Relaxed structures from a DFT study of these cases:
- the etch step (*Ge)2(*GeBr)GeBr + H(g) → (*Ge)(*GeBr)GeHBr + *Ge• (H• breaking the Ge-Ge back bond) on Ge(100)-(2×1), with one Br on each dimer atom
- the etch step H(g) → H (on the site's neighbour Ge), with the surface's Ge-Ge parted (the first reaction of H• near the Ge-Ge back bond of (*Ge)2(*GeBr)GeBr) on Ge(100)-(2×1), with one Br on each dimer atom

They can include metastable forms, forms that only their symmetry keeps from distorting, and reference structures, such as a clean host or a free molecule. Many lattices were held, and may come from another functional. Learned potentials proposed many of the starting structures, and made any amorphous part.

A slab (8 Br, 56 Ge and 17 H atoms, net moment 1 μB), relaxed in r2SCAN+rVV10 with the first 32 atoms held:
81
Lattice="11.3135 0 0 0 11.3135 0 0 0 27.5" pbc="T T F"
H 3.677 0.849 6.007
H 9.331 0.846 6
H 4.808 1.98 6.007
H 10.467 1.982 6
H 0.846 3.674 6
H 6.505 3.677 6.007
H 1.982 4.811 6
H 7.637 4.808 6.007
H 3.674 6.503 6
H 9.334 6.505 6.007
H 4.811 7.639 6
H 10.465 7.637 6.007
H 0.849 9.334 6.007
H 6.503 9.331 6
H 1.98 10.465 6.007
H 7.639 10.467 6
Ge 2.828 0 6.937
Ge 8.485 0 6.937
Ge 0 2.828 6.937
Ge 5.657 2.828 6.937
Ge 2.828 5.657 6.937
Ge 8.485 5.657 6.937
Ge 0 8.485 6.937
Ge 5.657 8.485 6.937
Ge 1.414 1.414 8.352
Ge 7.071 1.414 8.352
Ge 4.243 4.243 8.352
Ge 9.899 4.243 8.352
Ge 1.414 7.071 8.352
Ge 7.071 7.071 8.352
Ge 4.243 9.899 8.352
Ge 9.899 9.899 8.352
Ge 11.293 0.021 9.761
Ge 2.809 2.848 9.764
Ge 8.504 2.81 9.763
Ge 0.022 5.635 9.762
Ge 5.635 5.678 9.761
Ge 2.848 8.467 9.764
Ge 8.47 8.501 9.765
Ge 5.678 11.291 9.762
Ge 4.243 1.412 11.101
Ge 7.07 4.245 11.101
Ge 9.903 7.067 11.105
Ge 1.413 9.901 11.102
Ge 9.899 1.415 11.253
Ge 1.415 4.242 11.254
Ge 4.242 7.07 11.254
Ge 7.073 9.896 11.252
Ge 5.66 2.825 12.477
Ge 8.486 5.654 12.481
Ge 0.004 8.484 12.481
Ge 2.831 11.312 12.481
Ge -0.001 2.828 12.712
Ge 2.83 5.655 12.714
Ge 5.659 8.481 12.712
Ge 8.487 11.31 12.71
Ge 1.478 1.352 14.026
Ge 7.01 1.472 14.024
Ge 4.311 4.176 14.022
Ge 9.837 4.303 14.029
Ge 7.135 7.002 14.027
Ge 1.353 7.132 14.03
Ge 9.964 9.835 14.026
Ge 4.181 9.957 14.027
Ge 5.137 0.517 15.284
Ge 3.356 2.304 15.278
Ge 7.963 3.346 15.282
Ge 6.181 5.129 15.286
Ge 10.791 6.178 15.287
Ge 9.005 7.962 15.281
Ge 2.305 9.008 15.286
Ge 0.522 10.793 15.286
Br 11.301 0.019 17.463
Br 2.816 2.847 17.452
Br 8.503 2.792 17.452
Br 0.017 5.643 17.463
Br 5.629 5.668 17.456
Br 2.845 8.474 17.462
Br 8.459 8.519 17.45
Br 5.67 11.3 17.463
H 8.433 5.654 18.833

A slab (8 Br, 56 Ge and 17 H atoms, net moment 1 μB), relaxed in r2SCAN+rVV10 with the first 32 atoms held:
81
Lattice="11.3135 0 0 0 11.3135 0 0 0 27.5" pbc="T T F"
H 3.677 0.849 6.007
H 9.331 0.846 6
H 4.808 1.98 6.007
H 10.467 1.982 6
H 0.846 3.674 6
H 6.505 3.677 6.007
H 1.982 4.811 6
H 7.637 4.808 6.007
H 3.674 6.503 6
H 9.334 6.505 6.007
H 4.811 7.639 6
H 10.465 7.637 6.007
H 0.849 9.334 6.007
H 6.503 9.331 6
H 1.98 10.465 6.007
H 7.639 10.467 6
Ge 2.828 0 6.937
Ge 8.485 0 6.937
Ge 0 2.828 6.937
Ge 5.657 2.828 6.937
Ge 2.828 5.657 6.937
Ge 8.485 5.657 6.937
Ge 0 8.485 6.937
Ge 5.657 8.485 6.937
Ge 1.414 1.414 8.352
Ge 7.071 1.414 8.352
Ge 4.243 4.243 8.352
Ge 9.899 4.243 8.352
Ge 1.414 7.071 8.352
Ge 7.071 7.071 8.352
Ge 4.243 9.899 8.352
Ge 9.899 9.899 8.352
Ge 11.294 0.02 9.762
Ge 2.811 2.846 9.763
Ge 8.505 2.809 9.763
Ge 0.021 5.636 9.762
Ge 5.637 5.677 9.762
Ge 2.848 8.466 9.764
Ge 8.467 8.503 9.764
Ge 5.678 11.291 9.762
Ge 4.244 1.411 11.102
Ge 7.071 4.243 11.102
Ge 9.901 7.069 11.104
Ge 1.414 9.899 11.104
Ge 9.899 1.413 11.251
Ge 1.415 4.241 11.252
Ge 4.244 7.071 11.254
Ge 7.07 9.896 11.253
Ge 5.66 2.825 12.479
Ge 8.487 5.654 12.481
Ge 0.003 8.483 12.482
Ge 2.831 11.31 12.482
Ge 0.001 2.825 12.709
Ge 2.833 5.654 12.71
Ge 5.661 8.48 12.717
Ge 8.486 11.309 12.709
Ge 1.478 1.35 14.025
Ge 7.009 1.471 14.026
Ge 4.314 4.178 14.023
Ge 9.84 4.302 14.027
Ge 7.139 7.001 14.031
Ge 1.357 7.13 14.028
Ge 9.962 9.834 14.026
Ge 4.182 9.96 14.032
Ge 5.135 0.524 15.289
Ge 3.352 2.309 15.278
Ge 7.966 3.344 15.281
Ge 6.184 5.127 15.288
Ge 10.794 6.177 15.283
Ge 9.01 7.96 15.286
Ge 2.305 9.005 15.287
Ge 0.523 10.789 15.283
Br 8.519 2.788 17.447
Br 2.8 2.852 17.448
Br 11.297 0.018 17.457
Br 0.033 5.634 17.453
Br 5.638 5.672 17.458
Br 2.848 8.479 17.464
Br 8.461 8.505 17.457
Br 5.662 11.303 17.468
H 5.69 8.41 18.842

A slab (8 Br, 56 Ge and 17 H atoms, net moment 1 μB), relaxed in r2SCAN+rVV10 with the first 32 atoms held:
81
Lattice="11.3135 0 0 0 11.3135 0 0 0 27.5" pbc="T T F"
H 3.677 0.849 6.007
H 9.331 0.846 6
H 4.808 1.98 6.007
H 10.467 1.982 6
H 0.846 3.674 6
H 6.505 3.677 6.007
H 1.982 4.811 6
H 7.637 4.808 6.007
H 3.674 6.503 6
H 9.334 6.505 6.007
H 4.811 7.639 6
H 10.465 7.637 6.007
H 0.849 9.334 6.007
H 6.503 9.331 6
H 1.98 10.465 6.007
H 7.639 10.467 6
Ge 2.828 0 6.937
Ge 8.485 0 6.937
Ge 0 2.828 6.937
Ge 5.657 2.828 6.937
Ge 2.828 5.657 6.937
Ge 8.485 5.657 6.937
Ge 0 8.485 6.937
Ge 5.657 8.485 6.937
Ge 1.414 1.414 8.352
Ge 7.071 1.414 8.352
Ge 4.243 4.243 8.352
Ge 9.899 4.243 8.352
Ge 1.414 7.071 8.352
Ge 7.071 7.071 8.352
Ge 4.243 9.899 8.352
Ge 9.899 9.899 8.352
Ge 11.29 0.021 9.756
Ge 8.504 2.812 9.769
Ge 2.808 2.851 9.757
Ge 0.018 5.636 9.767
Ge 5.633 5.678 9.758
Ge 2.854 8.463 9.771
Ge 8.466 8.508 9.76
Ge 5.68 11.286 9.768
Ge 4.24 1.418 11.093
Ge 7.056 4.254 11.112
Ge 9.891 7.084 11.113
Ge 1.407 9.903 11.095
Ge 9.899 1.411 11.254
Ge 1.416 4.242 11.254
Ge 4.253 7.06 11.264
Ge 7.08 9.887 11.264
Ge 2.802 0.027 12.458
Ge 5.644 2.83 12.479
Ge 8.491 5.652 12.48
Ge 11.31 8.498 12.483
Ge -0.001 2.828 12.706
Ge 2.835 5.647 12.721
Ge 5.673 8.467 12.722
Ge 8.492 11.306 12.72
Ge 1.47 1.356 14.031
Ge 7.001 1.474 14.012
Ge 4.316 4.176 14.047
Ge 9.831 4.311 14.02
Ge 1.349 7.136 14.014
Ge 4.162 9.977 13.962
Ge 9.961 9.827 14.052
Ge 6.735 7.403 14.709
Ge 5.131 0.504 15.259
Ge 3.353 2.294 15.289
Ge 7.976 3.337 15.267
Ge 10.799 6.166 15.275
Ge 2.321 9.006 15.256
Ge 0.534 10.788 15.293
Ge 6.18 5.099 15.354
Ge 9.037 7.962 15.36
H 5.964 8.171 15.818
Br 8.56 2.743 17.415
Br 0.078 5.588 17.425
Br 2.917 8.413 17.403
Br 5.721 11.231 17.411
Br 0.058 0.024 17.479
Br 2.794 2.775 17.472
Br 5.638 5.338 17.593
Br 8.799 8.503 17.601

A slab (8 Br, 56 Ge and 17 H atoms, net moment 1 μB), relaxed in r2SCAN+rVV10 with the first 32 atoms held:
81
Lattice="11.3135 0 0 0 11.3135 0 0 0 27.5" pbc="T T F"
H 3.677 0.849 6.007
H 9.331 0.846 6
H 4.808 1.98 6.007
H 10.467 1.982 6
H 0.846 3.674 6
H 6.505 3.677 6.007
H 1.982 4.811 6
H 7.637 4.808 6.007
H 3.674 6.503 6
H 9.334 6.505 6.007
H 4.811 7.639 6
H 10.465 7.637 6.007
H 0.849 9.334 6.007
H 6.503 9.331 6
H 1.98 10.465 6.007
H 7.639 10.467 6
Ge 2.828 0 6.937
Ge 8.485 0 6.937
Ge 0 2.828 6.937
Ge 5.657 2.828 6.937
Ge 2.828 5.657 6.937
Ge 8.485 5.657 6.937
Ge 0 8.485 6.937
Ge 5.657 8.485 6.937
Ge 1.414 1.414 8.352
Ge 7.071 1.414 8.352
Ge 4.243 4.243 8.352
Ge 9.899 4.243 8.352
Ge 1.414 7.071 8.352
Ge 7.071 7.071 8.352
Ge 4.243 9.899 8.352
Ge 9.899 9.899 8.352
Ge 11.293 0.021 9.762
Ge 2.808 2.848 9.764
Ge 8.504 2.81 9.764
Ge 0.022 5.635 9.761
Ge 5.636 5.678 9.762
Ge 2.848 8.466 9.764
Ge 8.468 8.503 9.763
Ge 5.678 11.292 9.761
Ge 4.245 1.414 11.101
Ge 7.07 4.245 11.102
Ge 9.902 7.068 11.101
Ge 1.415 9.902 11.101
Ge 9.9 1.415 11.252
Ge 1.414 4.244 11.255
Ge 4.245 7.073 11.255
Ge 7.073 9.899 11.252
Ge 2.831 0.001 12.48
Ge 5.656 2.829 12.478
Ge 8.486 5.657 12.48
Ge 0.002 8.486 12.477
Ge 8.485 0.002 12.709
Ge 0 2.829 12.711
Ge 2.833 5.656 12.712
Ge 5.66 8.487 12.713
Ge 1.479 1.354 14.027
Ge 7.006 1.476 14.025
Ge 4.309 4.179 14.026
Ge 9.839 4.305 14.029
Ge 7.135 7.008 14.026
Ge 1.356 7.137 14.024
Ge 9.966 9.842 14.024
Ge 4.184 9.964 14.03
Ge 5.133 0.526 15.288
Ge 3.35 2.311 15.285
Ge 7.964 3.347 15.281
Ge 6.183 5.133 15.28
Ge 10.794 6.183 15.282
Ge 9.009 7.967 15.278
Ge 2.31 9.008 15.285
Ge 0.526 10.793 15.286
Br 8.502 2.76 17.444
Br 0.075 5.649 17.445
Br 5.601 5.671 17.443
Br 8.46 8.561 17.437
Br 11.31 0.009 17.467
Br 2.807 2.85 17.46
Br 2.847 8.467 17.46
Br 5.663 11.305 17.468
H 8.422 5.595 18.467

A slab (8 Br, 56 Ge and 17 H atoms, net moment 1 μB), relaxed in r2SCAN+rVV10 with the first 32 atoms held:
81
Lattice="11.3135 0 0 0 11.3135 0 0 0 27.5" pbc="T T F"
H 3.677 0.849 6.007
H 9.331 0.846 6
H 4.808 1.98 6.007
H 10.467 1.982 6
H 0.846 3.674 6
H 6.505 3.677 6.007
H 1.982 4.811 6
H 7.637 4.808 6.007
H 3.674 6.503 6
H 9.334 6.505 6.007
H 4.811 7.639 6
H 10.465 7.637 6.007
H 0.849 9.334 6.007
H 6.503 9.331 6
H 1.98 10.465 6.007
H 7.639 10.467 6
Ge 2.828 0 6.937
Ge 8.485 0 6.937
Ge 0 2.828 6.937
Ge 5.657 2.828 6.937
Ge 2.828 5.657 6.937
Ge 8.485 5.657 6.937
Ge 0 8.485 6.937
Ge 5.657 8.485 6.937
Ge 1.414 1.414 8.352
Ge 7.071 1.414 8.352
Ge 4.243 4.243 8.352
Ge 9.899 4.243 8.352
Ge 1.414 7.071 8.352
Ge 7.071 7.071 8.352
Ge 4.243 9.899 8.352
Ge 9.899 9.899 8.352
Ge 11.292 0.024 9.763
Ge 2.814 2.845 9.761
Ge 8.499 2.815 9.761
Ge 0.009 5.643 9.76
Ge 5.635 5.68 9.765
Ge 2.854 8.464 9.757
Ge 8.468 8.501 9.767
Ge 5.681 11.285 9.775
Ge 4.247 1.418 11.109
Ge 7.067 4.245 11.106
Ge 9.889 7.068 11.117
Ge 1.421 9.898 11.087
Ge 9.89 1.422 11.244
Ge 1.405 4.235 11.229
Ge 4.23 7.064 11.257
Ge 7.073 9.874 11.274
Ge 5.637 2.87 12.501
Ge 8.481 5.641 12.502
Ge 0.008 8.495 12.47
Ge 2.835 11.304 12.474
Ge 8.477 0.016 12.707
Ge 0.01 2.825 12.698
Ge 2.81 5.642 12.698
Ge 5.65 8.45 12.746
Ge 1.491 1.356 14.01
Ge 6.975 1.482 14.013
Ge 4.321 4.251 14.047
Ge 9.864 4.299 14.028
Ge 1.353 7.133 14.013
Ge 10.007 9.897 14
Ge 4.193 9.967 14.035
Ge 7.149 6.975 14.072
Ge 9.035 8.04 15.219
Ge 5.108 0.551 15.3
Ge 3.343 2.35 15.26
Ge 8.064 3.234 15.31
Ge 10.786 6.211 15.283
Ge 2.327 8.994 15.268
Ge 0.567 10.79 15.301
Ge 6.932 5.348 15.926
H 7.961 5.842 16.963
Br 4.984 5.334 17.172
Br 8.887 2.416 17.313
Br 8.394 8.691 17.35
Br 2.56 2.71 17.403
Br 2.9 8.469 17.44
Br 5.63 0.097 17.499
Br 11.292 5.718 17.481
Br 0.092 11.109 17.532

A slab (8 Br, 56 Ge and 17 H atoms, net moment 1 μB), relaxed in r2SCAN+rVV10 with the first 32 atoms held:
81
Lattice="11.3135 0 0 0 11.3135 0 0 0 27.5" pbc="T T F"
H 3.677 0.848 6.007
H 9.331 0.846 6
H 4.808 1.98 6.007
H 10.467 1.982 6
H 0.846 3.674 6
H 6.505 3.677 6.007
H 1.982 4.811 6
H 7.637 4.808 6.007
H 3.674 6.503 6
H 9.334 6.505 6.007
H 4.811 7.639 6
H 10.465 7.637 6.007
H 0.848 9.334 6.007
H 6.503 9.331 6
H 1.98 10.465 6.007
H 7.639 10.467 6
Ge 2.828 0 6.937
Ge 8.485 0 6.937
Ge 0 2.828 6.937
Ge 5.657 2.828 6.937
Ge 2.828 5.657 6.937
Ge 8.485 5.657 6.937
Ge 0 8.485 6.937
Ge 5.657 8.485 6.937
Ge 1.414 1.414 8.352
Ge 7.071 1.414 8.352
Ge 4.243 4.243 8.352
Ge 9.899 4.243 8.352
Ge 1.414 7.071 8.352
Ge 7.071 7.071 8.352
Ge 4.243 9.899 8.352
Ge 9.899 9.899 8.352
Ge 11.29 0.021 9.764
Ge 2.813 2.845 9.767
Ge 8.498 2.814 9.762
Ge 0.027 5.631 9.777
Ge 5.634 5.677 9.767
Ge 2.851 8.458 9.759
Ge 8.469 8.499 9.763
Ge 5.671 11.303 9.761
Ge 4.246 1.423 11.119
Ge 7.067 4.243 11.11
Ge 9.893 7.065 11.114
Ge 1.416 9.89 11.09
Ge 9.891 1.422 11.246
Ge 7.079 9.907 11.231
Ge 1.438 4.239 11.276
Ge 4.249 7.08 11.261
Ge 5.674 2.828 12.509
Ge 8.441 5.671 12.508
Ge 0.013 8.471 12.478
Ge 2.818 11.305 12.471
Ge 11.296 2.835 12.711
Ge 5.669 8.503 12.701
Ge 8.49 11.299 12.7
Ge 2.861 5.66 12.751
Ge 1.415 1.303 14.002
Ge 7.016 1.441 14.036
Ge 9.829 4.334 14.023
Ge 1.346 7.116 14.044
Ge 9.961 9.818 14.01
Ge 4.181 9.96 14.015
Ge 4.337 4.16 14.076
Ge 7.07 7.002 14.052
Ge 3.268 2.276 15.226
Ge 5.1 0.526 15.29
Ge 8.076 3.243 15.321
Ge 10.762 6.201 15.311
Ge 8.969 7.972 15.272
Ge 2.321 8.985 15.27
Ge 0.523 10.742 15.304
Ge 5.96 4.372 15.933
H 5.466 3.349 16.976
Br 5.981 6.331 17.162
Br 8.885 2.45 17.34
Br 2.62 2.914 17.358
Br 2.845 8.418 17.444
Br 8.6 8.752 17.413
Br 5.596 0.016 17.487
Br 11.218 5.686 17.511
Br 0.194 11.224 17.531

A slab (8 Br, 56 Ge and 17 H atoms, net moment 1 μB), relaxed in r2SCAN+rVV10 with the first 32 atoms held:
81
Lattice="11.3135 0 0 0 11.3135 0 0 0 27.5" pbc="T T F"
H 3.677 0.849 6.007
H 9.331 0.846 6
H 4.808 1.98 6.007
H 10.467 1.982 6
H 0.846 3.674 6
H 6.505 3.677 6.007
H 1.982 4.811 6
H 7.637 4.808 6.007
H 3.674 6.503 6
H 9.334 6.505 6.007
H 4.811 7.639 6
H 10.465 7.637 6.007
H 0.849 9.334 6.007
H 6.503 9.331 6
H 1.98 10.465 6.007
H 7.639 10.467 6
Ge 2.828 0 6.937
Ge 8.485 0 6.937
Ge 0 2.828 6.937
Ge 5.657 2.828 6.937
Ge 2.828 5.657 6.937
Ge 8.485 5.657 6.937
Ge 0 8.485 6.937
Ge 5.657 8.485 6.937
Ge 1.414 1.414 8.352
Ge 7.071 1.414 8.352
Ge 4.243 4.243 8.352
Ge 9.899 4.243 8.352
Ge 1.414 7.071 8.352
Ge 7.071 7.071 8.352
Ge 4.243 9.899 8.352
Ge 9.899 9.899 8.352
Ge 11.292 0.023 9.763
Ge 2.819 2.843 9.756
Ge 8.505 2.815 9.766
Ge 11.308 5.646 9.756
Ge 5.639 5.679 9.762
Ge 2.857 8.466 9.76
Ge 8.467 8.502 9.769
Ge 5.684 11.282 9.779
Ge 4.264 1.432 11.115
Ge 7.09 4.27 11.11
Ge 9.89 7.079 11.128
Ge 1.429 9.908 11.092
Ge 1.388 4.223 11.203
Ge 9.895 1.416 11.255
Ge 4.25 7.072 11.255
Ge 7.083 9.877 11.286
Ge 2.842 0.008 12.477
Ge 5.682 2.868 12.492
Ge 8.487 5.661 12.536
Ge 0.007 8.514 12.475
Ge 2.759 5.663 12.628
Ge 8.486 0.017 12.734
Ge 0.021 2.81 12.705
Ge 5.681 8.441 12.761
Ge 4.135 4.117 13.899
Ge 1.446 1.294 14.045
Ge 7.012 1.516 14.047
Ge 9.887 4.298 14.028
Ge 1.344 7.128 13.994
Ge 9.991 9.862 14.041
Ge 4.211 9.97 14.005
Ge 7.153 6.973 14.145
Ge 3.31 2.277 15.243
H 5.016 4.813 15.222
Ge 2.378 8.946 15.241
Ge 5.129 0.539 15.286
Ge 10.801 6.194 15.295
Ge 9.045 8.007 15.276
Ge 0.582 10.717 15.341
Ge 8.115 3.276 15.354
Ge 6.563 5.205 15.828
Br 8.917 2.365 17.318
Br 3.103 8.199 17.307
Br 2.941 3.084 17.378
Br 8.617 8.789 17.407
Br 5.607 0.047 17.487
Br 11.282 5.671 17.488
Br 0.363 11.226 17.581
Br 6.666 5.737 18.075

A slab (8 Br, 56 Ge and 17 H atoms, net moment 1 μB), relaxed in r2SCAN+rVV10 with the first 32 atoms held:
81
Lattice="11.3135 0 0 0 11.3135 0 0 0 27.5" pbc="T T F"
H 3.677 0.849 6.007
H 9.331 0.846 6
H 4.808 1.98 6.007
H 10.467 1.982 6
H 0.846 3.674 6
H 6.505 3.677 6.007
H 1.982 4.811 6
H 7.637 4.808 6.007
H 3.674 6.503 6
H 9.334 6.505 6.007
H 4.811 7.639 6
H 10.465 7.637 6.007
H 0.849 9.334 6.007
H 6.503 9.331 6
H 1.98 10.465 6.007
H 7.639 10.467 6
Ge 2.828 0 6.937
Ge 8.485 0 6.937
Ge 0 2.828 6.937
Ge 5.657 2.828 6.937
Ge 2.828 5.657 6.937
Ge 8.485 5.657 6.937
Ge 0 8.485 6.937
Ge 5.657 8.485 6.937
Ge 1.414 1.414 8.352
Ge 7.071 1.414 8.352
Ge 4.243 4.243 8.352
Ge 9.899 4.243 8.352
Ge 1.414 7.071 8.352
Ge 7.071 7.071 8.352
Ge 4.243 9.899 8.352
Ge 9.899 9.899 8.352
Ge 11.289 0.022 9.762
Ge 2.814 2.844 9.767
Ge 8.497 2.814 9.761
Ge 0.03 5.632 9.774
Ge 5.633 5.678 9.766
Ge 2.85 8.459 9.757
Ge 8.468 8.5 9.762
Ge 5.672 11.304 9.76
Ge 4.247 1.425 11.118
Ge 7.068 4.246 11.107
Ge 9.896 7.065 11.107
Ge 1.414 9.892 11.087
Ge 9.89 1.422 11.246
Ge 7.075 9.905 11.231
Ge 1.438 4.238 11.274
Ge 4.249 7.083 11.258
Ge 5.671 2.836 12.505
Ge 8.442 5.678 12.5
Ge 0.006 8.477 12.473
Ge 2.817 11.306 12.467
Ge 11.294 2.836 12.709
Ge 2.862 5.661 12.745
Ge 5.672 8.5 12.701
Ge 8.486 11.3 12.698
Ge 1.416 1.305 13.998
Ge 7.012 1.448 14.028
Ge 9.825 4.337 14.014
Ge 1.343 7.118 14.032
Ge 9.955 9.82 14.011
Ge 4.18 9.96 14.008
Ge 4.338 4.168 14.077
Ge 7.062 6.989 14.05
Ge 3.271 2.279 15.22
Ge 5.099 0.526 15.281
Ge 8.075 3.246 15.312
Ge 10.758 6.204 15.299
Ge 8.96 7.97 15.261
Ge 2.319 8.984 15.261
Ge 0.524 10.743 15.299
Ge 5.962 4.376 15.939
H 5.466 3.335 16.963
Br 5.983 6.308 17.207
Br 8.901 2.418 17.309
Br 2.62 2.916 17.35
Br 2.846 8.409 17.432
Br 8.603 8.758 17.402
Br 5.591 0.019 17.479
Br 11.216 5.684 17.498
Br 0.213 11.217 17.531
